O on Se's site next to P on Se's site in 2H-WSe2 [P63/mmc] (2H polytype, at the measured lattice, charge 0, C1 symmetry, atom: the defect's O, with 3 W as neighbours) was studied in r2SCAN, where its Einstein frequency along the stiffest axis (all other atoms fixed) equals 510 cm⁻¹, its Einstein wavenumber along the intermediate principal axis (all other atoms fixed) equals 483 cm⁻¹ and its Einstein wavenumber along the softest principal axis (all other atoms fixed) equals 475 cm⁻¹.
Mg+Hf co-substituted rocksalt Al0.75Sc0.25N (cation-site fractions: 4.17% Mg, 4.17% Hf) (σ = 0, single SQS configuration, Al32Sc12Hf2Mg2N48) was studied in PBEsol (remark: not checked against measurements), where its cell parameter a equals 4.208 Å.
Within LC-ωPBE, a Ga dangling bond backed by two As atoms and one O atom near the Al2O3 interface with the cation-terminated (001) face of In0.5Ga0.5As (0.5 Å into the In0.5Ga0.5As from interface 1, the upper cation-terminated (001) face of In0.5Ga0.5As against Al2O3, total charge 0, reaction: among the atoms of Ga• + NH3, a step that breaks N-H and forms Ga-H and Al-O) (remark: one path at one site in one model; a more direct path may be much lower; an end point may not be fully relaxed; the path dips below its end; the products have a lower arrangement; not checked against measurements) is found to have a reverse activation energy of 0.48 eV.
Within harmonic transition-state theory on rev-vdW-DF2, the reaction MoCp2Cl2* → MoCp2Cl* + Cl* on Mo(110) precovered with 9.1 NH per nm² (simulation cell of 1.75 nm² in the surface plane) (remark: this method missed its lab check on clean surfaces' barriers; the layer rearranges into a higher form than its reference, and a lower one may exist; an adsorbed state may be short-lived; the layer has a lower arrangement that the search missed; may be too fast, as any rise to the separated fragments isn't counted) is found to have a log10(k_f/s⁻¹) at 200 °C of 12.0, a log10(k_f/s⁻¹) at 300 °C of 12.2 and a log10(k_f/s⁻¹) at 400 °C of 12.3.
A Zn atom (bonded to 4 O; 3.30 Å from the defect) at interstitial H (charge +1; as a hydroxyl; nearest metals Ga at 2.5 Å, Zn at 2.6 Å, Zn at 2.9 Å, Zn at 2.9 Å and Zn at 3.0 Å) in a-GaZnO (Ga:Zn = 1:5) was studied in LAK on r2SCAN geometries (remark: such values missed their lab check; a learned potential made the glass), where its ⁶⁷Zn NQCC (C_Q) equals -19.2 MHz.
the reaction (CH3)2NNH2* → N(CH3)2* + NH2* on Ir(111) precovered with 7.8 NH per nm² (1.03 nm² cell) was studied in harmonic transition-state theory on rev-vdW-DF2 (remark: this method missed its lab check on clean surfaces' barriers; the layer has a lower arrangement that the search missed; may be too fast, as any rise to the separated fragments isn't counted), where its log10(k_f/s⁻¹) at 200 °C equals 3.6, its log10(k_f/s⁻¹) at 300 °C equals 4.9 and its log10(k_f/s⁻¹) at 400 °C equals 5.8.
Within HSE06, the Sc-Y pair (Sc_Hf–Y_Hf) in m-hafnium(IV) oxide (charge -1, spin 1/2, about C1 symmetry, nucleus: Y with 7 O at 2.18 to 2.37 Å, part of the defect, 3.63 Å from the atom with the most spin) (remark: this charge is never the stable one; the isotropic part lacks core polarization) is found to have a smallest-magnitude principal component of A(⁸⁹Y) of 0.46 MHz, an intermediate-magnitude principal value of the ⁸⁹Y hyperfine tensor of 0.51 MHz and a largest-magnitude principal value of the ⁸⁹Y hyperfine tensor of 0.66 MHz.
Within rev-vdW-DF2//r2SCAN+rVV10, the reaction O-H* + SiH3(NsBu2) → O-SiH3* + HNsBu2 (first ligand exchange; NsBu2 = di-sec-butylamido) on a-SiO2 at a surface coverage of 4.1 OH/nm² (periodic cell with a 1.45 nm² cross section) (remark: r2SCAN+rVV10 missed its lab check on barriers; one patch of a glass that a learned potential made) is found to have an activation barrier from an intermediate of 0.14 eV, an energy of the activated complex with the isolated reactants taken as zero of -1.00 eV, a reverse barrier, largest rise from a minimum to a saddle of 0.29 eV and an overall ΔE‡ including the desorption step (greatest rise from any state to any that follows it) of 0.63 eV.
Within LAK with a full core hole on r2SCAN geometries, an O atom (neighbours Ga at 1.84 Å (which has 4 O), Ga at 1.88 Å (5 O), Ga at 1.94 Å (4 O)) in a-GaZnO (Ga:Zn = 5:1) (undefected host, quenched structure no. 1, broadening width 1 eV, energies corrected to reproduce the experimental peak in ZnO) (remark: such values missed their lab check; a learned potential made the glass) is found to have an onset energy of the oxygen K-edge NEXAFS spectrum at the 0.25 Mb level of 532.98 eV, a normalized first moment of the O K-edge XAS spectrum over 528–548 eV of 538.87 eV, a X-ray absorption peak energy E_p (O K edge, 1st of 3 peaks) of 534.5 eV, an O K-edge absorption peak energy (2nd of 3 peaks) of 536.4 eV and an E_peak (O K-edge absorption, peak 3 of 3) of 539.3 eV.
Within r2SCAN+rVV10//rev-vdW-DF2, the reaction CH3OH* + F* → CH3O* + HF* on Rh(111) precovered with 9.9 F per nm² (simulation cell of 1.01 nm² in the surface plane) (remark: the same calculation in rev-vdW-DF2 missed its lab check on clean surfaces' barriers; the slab's lower magnetic state isn't used; it binds differently on the clean surface) is found to have a change in transition-state energy from the clean surface, with both energies relative to the gas of 0.50 eV.
Within r2SCAN+rVV10, adsorption structure of Cl2 on bare, non-hydroxylated β-Si3N4(0001) (intact molecule, surface coverage 0.67 nm^-2) (remark: the surface is metastable, as it has a lower form; at best metastable, as a reacted form is lower in r2SCAN+rVV10) is found to have a net charge of the adsorbed species by Bader partitioning of -0.25 e and a change in vacuum level on adsorption of 0.00 eV.
Na-Y co-doped wurtzite ZnO with 16.7% Na and 16.7% Y on the cation sites (zero stress, one Zn32Na8Y8O48 SQS supercell, coherent switching path through the planar layered-hexagonal structure) was studied in r2SCAN+rVV10, where its average anion displacement during polarization switching, measured against the cations equals 1.014 Å and its path-averaged dynamical charge of the anion equals -2.02 e.
Within HSE06 ΔSCF on r2SCAN+rVV10 geometries, a Cl atom (in C3H7Cl2Si; bonded to Si, and to Cu of the surface) of reacted Si(nPr)Cl3 (split into C3H7Cl2Si (on Cu and O) and Cl (on Cu)) on Cu2O(111) (clean surface) (0.81 nm⁻² coverage) (remark: not checked against measurements; another termination may be more stable; the surface is metastable, as it has a lower form; includes a rearrangement of the slab; other products may be lower) is found to have a ΔBE(Cl 2p3/2) relative to Cl bonded to Si in gas-phase Si(nPr)Cl3 of -0.50 eV.
Y-site Bi (Bi_Y) in cubic yttrium sesquioxide [Ia-3] (charge -1, spin 1/2, on the Y site with 6 O at a mean 2.28 Å, about C3 symmetry, nucleus: Y with 6 O at 2.24 to 2.34 Å, 3.74 Å from the atom with the most spin, mean of 3 alike) was studied in HSE06 (remark: this charge is never the stable one; the isotropic part lacks core polarization), where its A_iso(⁸⁹Y) equals -0.76 MHz and its A_dip(⁸⁹Y) (A∥ = A_iso + 2A_dip) equals -0.60 MHz.
Within r2SCAN molecular dynamics, the recoil ejection of F from the surface of (111)-oriented aluminum with 29.0 × 10¹⁴ fluorine atoms/cm² added to its bare surface (topmost F, bonded to 2 Al atoms of the slab, initial velocity along the outward normal, 0.83 nm² supercell, T = 0 K) (remark: this method missed its lab check on differences between elements' cohesive energies; the fragment may still share charge with the slab where its flight was stopped; from the kinematics of one elastic head-on hit from behind, so not a sputtering threshold) is found to have a minimum He ion energy needed to transfer the threshold recoil energy of 17.9 eV, a minimum Ne ion energy needed to transfer the threshold recoil energy of 10.3 eV, a minimum Ar ion energy needed to transfer the threshold recoil energy of 11.8 eV, a minimum Kr ion energy needed to transfer the threshold recoil energy of 17.1 eV, a minimum Xe ion energy needed to transfer the threshold recoil energy of 23.4 eV and a knock-on threshold (incident electron energy) of 82.7 keV.
Within r2SCAN+rVV10, single-atom Pb on a suspended graphene sheet with a 4O-substituted divacancy rim (adatom binding site, substrate supercell of 70 atoms) is found to have a WF, atom side of 3.88 eV.